Simulation summary

| crystal | space group | method | incompressibility [GPa] |
|---|---|---|---|
| LiPdSb | P6<sub>3</sub>/mmc | DFT-PBEsol | 89 |
| CaPd<sub>3</sub>As<sub>2</sub> | C2/m | DFT-r2SCAN | 109 |
| BaHf(BO3)2 | R-3c | DFT-PBEsol | 99 |
| Pd<sub>4</sub>CuGa | Cmmm | DFT-r2SCAN | 175 |
| Cd8Zn3IrTe12 | P1 | r2SCAN+rVV10 | 47 |
| FeAl<sub>15</sub>Sn<sub>8</sub>O<sub>32</sub> | P1 | DFT-r2SCAN | 64 |
| Mg2Ag5Al | P4/mmm | DFT (LDA) | 106 |
| zirconium monotelluride | P4/nmm | DFT-r2SCAN | 42 |
| MnZnAs | P21/m | DFT-r2SCAN | 67 |
| CrRhGe | P-62m | DFT-r2SCAN | 161 |
| Ca<sub>4</sub>Ti<sub>3</sub>O<sub>10</sub> | Pbca | r2SCAN+U | 168 |
| CdC2N4H8S2Br2 | Pnma | r2SCAN+rVV10 | 17 |